{"compound": "ordered Ga0.5Al0.5Sb", "space_group": "Pmm2, orthorhombic", "method": "DD-PBE0", "calculated VBM–CBM gap [eV]": 0.87}